Computed values

a-B40Mo38W12Nb10 / r²SCAN (remark: a learned potential made the glass) / gravimetric density: 9.785 g/cc / average coordination number: 11.3 / bond length averaged over all bonds: 2.588 Å / formation energy E_f: -0.107 eV per atom
a-Se55Ga30As15 / r²SCAN (remark: a learned potential made the glass) / static dielectric constant ε0: 11.4
amorphous La57Ti43 oxide / r²SCAN (remark: a learned potential made the glass) / static dielectric constant ε0: 24.3
amorphous Ge18Se50Te32 / r2SCAN with HSE06's shift (remark: a learned potential made the glass; this method failed a lab check: Tauc gap, between like materials) / calculated Tauc gap: 1.12 eV
a-S40Te32Ge18Ga10 / r2SCAN with HSE06's shift (remark: a learned potential made the glass) / RI at 1550 nm: 2.938
amorphous Si50B28La17Y5 oxynitride with 40% N / r²SCAN (remark: a learned potential made the glass) / static dielectric constant ε0: 9.44
a-Se37S31As19Te13 / r²SCAN (remark: a learned potential made the glass) / static dielectric constant ε0: 12.1
amorphous C93Si7 at 3.223 g/cm³ / r2SCAN+rVV10 (remark: a learned potential made the glass) / E-modulus: 661 GPa / average coordination number: 3.84 / bond length averaged over all bonds: 1.587 Å / formation energy E_f: 0.607 eV per atom / pressure P: 11 GPa
non-crystalline BN:H (40 at.% B, 14 at.% N and 46 at.% H, 1.917 g/cm3) / r2SCAN with HSE06's shift (remark: a learned potential made the glass; this method failed a lab check: refractive index) / RI at 633 nm: 2.207
amorphous SiO2/Lu2O3-doped HfO2 (12 mol% SiO2 and 8.7 mol% Lu2O3) / r2SCAN+rVV10 (remark: a learned potential made the glass) / gravimetric density: 8.438 g/cc / E-modulus: 125 GPa / mean coordination of the cations: 6.06 / bond length averaged over all bonds: 2.093 Å / formation energy E_f: -3.64 eV per atom
a-ZrO2-TiO2-La2O3 (37.8 mol% TiO2 and 8.1 mol% La2O3, balance ZrO2) / r²SCAN (remark: a learned potential made the glass) / static dielectric constant ε0: 25.8
a-La2O3-HfO2-Ta2O5 (37 mol% La2O3 and 11.1 mol% Ta2O5, balance HfO2) / r2SCAN with HSE06's shift (remark: a learned potential made the glass) / calculated Tauc gap: 5.16 eV / RI at 633 nm: 2.071
a-Si0.5Al0.35Y0.15O1.23N0.35 / r2SCAN+rVV10 (remark: a learned potential made the glass) / gravimetric density: 3.286 g/cc / E-modulus: 132 GPa / mean coordination of the cations: 4.53 / bond length averaged over all bonds: 1.871 Å / formation energy E_f: -2.73 eV per atom
a-ZnO-WO3-GeO2 (20 mol% WO3 and 13 mol% GeO2, balance ZnO) / r2SCAN+rVV10 (remark: a learned potential made the glass) / gravimetric density: 5.782 g/cc / E-modulus: 69.3 GPa / mean coordination of the cations: 4.47 / bond length averaged over all bonds: 1.928 Å / formation energy E_f: -1.82 eV per atom
amorphous W45B40Si10Mo5 / r²SCAN (remark: a learned potential made the glass) / gravimetric density: 13.25 g/cc / average coordination number: 10.7 / bond length averaged over all bonds: 2.536 Å / formation energy E_f: 0.0417 eV per atom
a-Zn0.53Sn0.47O1.47 / r2SCAN with HSE06's shift (remark: a learned potential made the glass) / RI at 633 nm: 2.074
a-Ge47Se27Te20Sb6 / r2SCAN with HSE06's shift (remark: a learned potential made the glass) / RI at 1550 nm: 4.330
a-As44Te37S13Ge6 / r2SCAN with HSE06's shift (remark: a learned potential made the glass; this method failed a lab check: Tauc gap, between like materials) / calculated Tauc gap: 0.846 eV
a-SiO2-Bi2O3-HfO2 (24.2 mol% Bi2O3 and 13.7 mol% HfO2, balance SiO2) / r2SCAN with HSE06's shift (remark: a learned potential made the glass) / calculated Tauc gap: 4.36 eV / RI at 633 nm: 1.929
a-Ge50S31As19 / r2SCAN with HSE06's shift (remark: a learned potential made the glass) / RI at 1550 nm: 3.919
a-Si0.84Zr0.16O0.8N0.8 / r2SCAN with HSE06's shift (remark: a learned potential made the glass) / calculated Tauc gap: 3.94 eV / RI at 633 nm: 1.904
a-ZrO2-PbO (47 mol% PbO, balance ZrO2) / r2SCAN with HSE06's shift (remark: a learned potential made the glass) / calculated Tauc gap: 3.35 eV / RI at 633 nm: 2.252
amorphous As17Se63S20 / r2SCAN+rVV10 (remark: a learned potential made the glass) / gravimetric density: 3.883 g/cc / E-modulus: 12.9 GPa / average coordination number: 2.17 / bond length averaged over all bonds: 2.335 Å / formation energy E_f: 0.0418 eV per atom
amorphous Si76Y24 oxynitride with 8% N / r2SCAN with HSE06's shift (remark: a learned potential made the glass) / calculated Tauc gap: 5.98 eV / RI at 633 nm: 1.661